Within OFR2, cubic AlAuZr (F-43m, #216) is found to have a directionally averaged hole effective mass (harmonic mean) of 0.299 m_0. monoclinic BiBa<sub>6</sub>Sb<sub>2</sub>Br<sub>3</sub> (C2/m, #12) was studied in r2SCAN+SOC, where its directionally averaged hole effective mass (harmonic mean) equals 0.608 m_0. Pb5SSe2Te2 (R3m) was studied in DFT-PBEsol (remark: doubtful), where its directionally averaged hole effective mass (harmonic mean) equals 0.107 m_0. Within DFT (LDA), cubic PbSi<sub>7</sub>C<sub>8</sub> (F-43m, #216) is found to have a directionally averaged hole effective mass (harmonic mean) of 0.728 m_0. Within MGGAC, orthorhombic ordered Cs<sub>0.5</sub>Rb<sub>0.5</sub>S (Pmc2<sub>1</sub>, #26) is found to have a directionally averaged hole effective mass (harmonic mean) of 1.167 m_0. Within TPSS, Rb2AsCl5 (I4mm) (remark: doubtful) is found to have a directionally averaged hole effective mass (harmonic mean) of 2.909 m_0. Sc2Ge2S7 (C2/m) was studied in DFT-PBEsol, where its directionally averaged hole effective mass (harmonic mean) equals 0.447 m_0, its polycrystalline shear modulus in the Voigt-Reuss-Hill approximation equals 24.29 GPa, its Hill-averaged Young's modulus equals 63.37 GPa, its Voigt-Reuss-Hill Poisson ratio ν<sub>VRH</sub> equals 0.304 and its longitudinal sound velocity v<sub>l</sub> (polycrystalline) equals 5.309 km/s. rhombohedral ordered Cd<sub>0.6</sub>Zn<sub>0.4</sub>Se<sub>0.4</sub>Te<sub>0.6</sub> (R3m, #160) was studied in HLE16, where its directionally averaged hole effective mass (harmonic mean) equals 0.443 m_0. monoclinic InAgS<sub>2</sub>O<sub>8</sub> (C2/m, #12) was studied in hybrid DFT (HSE06) (remark: doubtful), where its directionally averaged hole effective mass (harmonic mean) equals 3.860 m_0. monoclinic NbYSr<sub>2</sub>O<sub>6</sub> (C2/m, #12) was studied in BEEF-vdW (remark: doubtful), where its directionally averaged hole effective mass (harmonic mean) equals 2.564 m_0. trigonal In<sub>2</sub>CH<sub>2</sub> (P-3m1, #164) was studied in DFT (r2SCAN) (remark: doubtful), where its directionally averaged hole effective mass (harmonic mean) equals 0.275 m_0. monoclinic B<sub>5</sub>N<sub>2</sub>PAs<sub>2</sub> (Cm, #8) was studied in DFT-PBEsol, where its directionally averaged hole effective mass (harmonic mean) equals 0.305 m_0.